Q: What does DFT (PBEsol) give for monoclinic In₃P₂As (space group Cc) (remark: doubtful: the gap is so narrow that the bands may be inverted)?
A: The mean electron effective mass is 0.02 m_e.

Task: estimate the vdW-DF-cx result for monoclinic Ni₃PtGe₄ (space group Pm) (remark: doubtful: it includes the strain energy of another functional's geometry).
Answer: formation energy -0.39 eV/atom

Q: What does DFT (LDA) give for tetragonal InAl₂N₃ (space group I4/mmm) (on the lattice of Sc2InN3)?
A: The theoretical smallest direct gap is 1.680 eV.

Q: What does r2SCAN+rVV10 give for W3ReS2Se6 (space group Pm) (remark: doubtful: it includes the strain energy of another functional's geometry)?
A: The formation energy is -0.56 eV/atom.